* CeSi (space group Pnma), (010) surface, film thickness 3.8 Å: r²SCAN+SOC magnetic moment 0.50 μB/atom
* BiNOTh₂ (space group I4̄m2): MACE-MPA-0 (machine-learned potential) formation energy -2.20 eV/atom
* Co₃NiRu₂ (space group P3m1), (112̄0) surface, film thickness 7.8 Å: PBEsol surface energy 2.98 J/m2
* Heusler LiNi2Ge (space group Fm-3m): r²SCAN+rVV10 density of states within about 0.4 eV of the Fermi level 0.574 states/eV per atom
* Au₃Ni (space group P4/mmm), Ag substitutional on Au (next to 12 Au), site fraction 1/24: HSE06 substitution energy -0.17 eV
* BaRh₂Si₂ (space group P2₁/c), (010) surface, film thickness 10.0 Å: PBEsol surface energy 1.40 J/m2
* W2TiMoS8 (space group Pmm2): r²SCAN density of states within about 0.4 eV of the Fermi level 0.255 states/eV per atom
* NbO₈Ti₃ (space group Pmm2), neutral antisite Nb on the Ti sublattice (site 3 of 3), 24-site supercell: HISS density of states within about 0.4 eV of the Fermi level 0.240 states/eV per atom
* CrIr₅ (space group Cmmm), (010) surface, film thickness 5.7 Å: PBEsol work function 5.31 eV
* CuNb₂, thin (001)-oriented layer, ~9 Å thick, outermost Nb replaced by Zr: LDA density of states within about 0.2 eV of the Fermi level 1.076 states/eV per atom
* AgInPdRh (space group F4̄3m), (110) surface, film thickness 9.0 Å: r²SCAN calculated band gap 0.00 eV
* S₂Se₂SnV (space group P3̄m1), Sb substitutional on Sn, site fraction 1/4: MACE-MPA-0 (machine-learned potential) (remark: doubtful: it includes the strain energy of another functional's geometry) substitution energy 0.76 eV